crystal & theory & remark & nearest-neighbor Cu distance at the lowest-energy site [Å] & height above the topmost atom of the clean surface at the most stable adsorption site [Å] & Bader charge in the ground-state adsorption site [e] & unsigned Hirshfeld spin moment of the adatom in its ground-state adsorption site [μB] \\
\hline
isolated Os adatom on Cu(110) & r2SCAN+rVV10 & the adatom is metastable, as it's lower once it enters or rearranges the surface & 2.41 & 1.14 & -0.25 & 2.19 \\